With rev-vdW-DF2, we obtain for AlPbTe₃ in P3̄1m a calculated bandgap of 0.00 eV.
With PBEsol, we obtain for HfV₆Mn₂ in C2/m (remark: without LO-TO splitting) a top zone-centre optical mode of 309 1/cm.
With PBEsol, we obtain for AuAlSnSe₄ in I4̄ an onset of the high-absorption region (α ≥ 10/μm) of 1.289 eV, a reflectance (589 nm) of 27.93 %, a refractive index at a wavelength of 589 nm of 3.140, an optical extinction coefficient at a wavelength of 589 nm of 0.536, a refractive index at a wavelength of 193 nm of 1.906 and an optical extinction coefficient at a wavelength of 193 nm of 1.980.
With SevenNet-l3i5 (machine-learned potential), we obtain for MnFeCd in Pnma (remark: without LO-TO splitting) a top zone-centre optical mode of 240 1/cm.